With r²SCAN, we obtain for Zr5Pb3As in P63/mcm an electron occupation of the 4d subshell per zirconium atom of 3.1, an occupied Zr 4d band center relative to the Fermi level of -1.86 eV, an electron occupation of the 6s subshell per lead atom of 1.4, an occupied Pb 6s band center relative to the Fermi level of -9.24 eV, an electron occupation of the 6p subshell per lead atom of 2.9 and an occupied Pb 6p band center relative to the Fermi level of -2.62 eV.